DFT results

Task: estimate the r2SCAN result for interstitial H in amorphous InGaZnO4 (charge -1, as a hydroxyl whose O is bonded to Zn at 1.98 Å, In at 2.32 Å, In at 2.37 Å, with the next O 1.62 Å from H) (remark: a learned potential made the glass; this method's wavenumbers just missed their lab check).
Answer: harmonic O–H stretch wavenumber 3160 cm-1, O–H distance 0.990 Å and q$_{Bader}$(H) 0.61 e